Simulation summary

| crystal | space group | functional | result |
|---|---|---|---|
| C2H12MoN6O4 | P21/m | r2SCAN+rVV10 shifted to the HSE06 gap | refractive index at long wavelengths 1.71; electronic permittivity 2.92; refractive index at 589 nm 1.73; birefringence at long wavelengths 0.093; birefringence at 589 nm 0.098; Abbe number 38 |
| MoPd9V2 | P4/mmm | r2SCAN | states at the Fermi level 0.66 per eV per atom |
| H6IrK4 | Im-3m | r2SCAN | formation energy -0.36 eV per atom |
| Ge2O7Sr2Zn melilite | - | r2SCAN shifted to the HSE06 gap | refractive index at long wavelengths 1.72; electronic permittivity 2.95; refractive index at 589 nm 1.74; birefringence at long wavelengths 0.039; birefringence at 589 nm 0.040; Abbe number 48 |
| Mo2TaTe6 | C2/m | r2SCAN+rVV10 | electrons per atom (filled shells, Te 5p) 4.1; band centre from the Fermi level (filled shells, Te 5p) -3.39 eV |
| TlHg5Cl11 | C2/m | r2SCAN+rVV10 | electron density of states mass 0.71 m_e; effective density of conduction states at 300 K 1.5e+19 per cm³; distance to the next conduction band 0.91 eV; hole mass 1.1 m_e; hole density of states mass 5.0 m_e; effective density of valence states at 300 K 2.8e+20 per cm³ |
| LiEu(SO4)2 | P-4n2 | r2SCAN | site moments (Eu) 6.08 μB |
| AsBaBi | P21/m | r2SCAN+rVV10 | volume 33.7 Å³ per atom |